We ran rev-vdW-DF2//r²SCAN+rVV10 on the reaction ZrBr2* + F* + HBr(g) → ZrBr3* + HF(g) at a top Zr atom (originally bonded to 6 F; already out on the surface, 6.4 Å from its lattice site) on m-ZrO2(-111) fluorinated to 18.0 F per nm² (rebuilt surface structure, A_cell = 1.33 nm²) (remark: not checked against measurements; the surface has many rebuilt forms, and lower ones may exist; the surface is metastable, as it has a lower form) and found that its ΔE_uptake of the ligand is 0.26 eV. We ran r²SCAN+rVV10 on the reaction Hf(OCH3)3* + F* + Si(CH3)3(OCH3)(g) → Hf(OCH3)4* + SiF(CH3)3(g) at the added Hf atom (originally bonded to 6 F) on (100) surface of HfF4 with one extra HfF4 unit (1.52 nm² surface cell) (remark: not checked against measurements) and found that its ΔE_uptake of the ligand is -0.16 eV. When the reaction SrI* + F* + SiI4(g) → SrI2* + SiFI3(g) at a top Sr atom (originally bonded to 7 F) on SrF2(111) (1.29 nm² cell) is calculated with r²SCAN+rVV10 (remark: not checked against measurements; a state may be metastable), the ΔE_uptake of the ligand is -0.61 eV. When the reaction Ni(NMe3)* + NMe3(g) → Ni(NMe3)2* at the added Ni atom (originally bonded to 4 Cl) on (10-14) surface of NiCl2 with one extra NiCl2 unit (1.44 nm² surface cell) is calculated with ωB97M-V//r²SCAN+rVV10 (remark: not checked against measurements), the ΔE_uptake of the ligand is -0.87 eV. We ran r²SCAN+rVV10 on the reaction In(OH)2* + F* + H2O(g) → In(OH)3* + HF(g) at a top In atom (originally bonded to 6 F) on (01-12)-oriented InF3 surface (1.17 nm² surface cell) (remark: not checked against measurements) and found that its ΔE_uptake of the ligand is 0.12 eV. We ran r²SCAN+rVV10 on the reaction Ga(OCH3)2* + F* + Si(CH3)3(OCH3)(g) → Ga(OCH3)3* + SiF(CH3)3(g) at the added Ga atom (originally bonded to 6 F) on GaF3(01-12) with one added GaF3 unit (2.01 nm² cell) (remark: not checked against measurements) and found that its ΔE_uptake of the ligand is -0.65 eV. We ran ωB97M-V//r²SCAN+rVV10 on the reaction In(OH)* + F* + H2O(g) → In(OH)2* + HF(g) at a top In atom (originally bonded to 3 O and 3 F) on fluorinated (111)-oriented slab of bixbyite In2O3 with 3.4 × 10¹⁴ fluorine atoms per cm² (1.78 nm² surface cell) (remark: not checked against measurements) and found that its ΔE_uptake of the ligand is 0.18 eV. We ran r²SCAN+rVV10 on the reaction La(dmae)2* + Cl* + Hdmae(g) → La(dmae)3* + HCl(g) (dmae = 2-dimethylaminoethoxide) at a top La atom (originally bonded to 8 Cl) on (10-10)-oriented LaCl3 surface (1.96 nm² surface cell) (remark: not checked against measurements) and found that its ΔE_uptake of the ligand is 0.47 eV. We ran HSE06-D3(BJ)//r²SCAN+rVV10 on the reaction Al(CH3)* + F* + CH4(g) → Al(CH3)2* + HF(g) at a top Al atom (originally bonded to 6 F) on 6-coordinate surface site on α-AlF3(01-12) (1.92 nm² surface cell) (remark: not checked against measurements) and found that its ΔE_uptake of the ligand is 2.95 eV. We ran HSE06-D3(BJ)//r²SCAN+rVV10 on the reaction Cu(SCH3)* + Cl* + CH3SH(g) → Cu(SCH3)2* + HCl(g) at a top Cu atom (originally bonded to 4 Cl) on (001)-oriented CuCl2 surface (1.67 nm² surface cell) (remark: not checked against measurements; a lower magnetic state may exist) and found that its ΔE_uptake of the ligand is -0.20 eV. We ran rev-vdW-DF2//r²SCAN+rVV10 on the reaction Cu(acnac)* + Hacnac(g) → Cu(acnac)2* + H* (on O) (acnac = 4-iminopent-2-en-2-olate) at a top Cu atom (originally bonded to 3 O) on CuO(111) at zero adsorbate coverage (1.39 nm² surface cell) (remark: not checked against measurements; a state may be metastable; another spin state is close in energy; includes a change of distant moments; its electronic state is in doubt; r2SCAN+rVV10 distorts this crystal's cell) and found that its ΔE_uptake of the ligand is -1.10 eV.